Crystal; Space group; Method; Remark; Formation energy [eV per atom]
CaIn2Al2; Imm2; DFT-LDA; -; -0.21
BaHfCCl; R3m; DFT (PBEsol); -; -1.04
SnGe6SeTe6; No. 8; DFT (PBEsol); doubtful: it includes the strain energy of another functional's geometry; -0.12
Ti3Sn3S2O2; No. 5; DFT (PBE); -; -1.02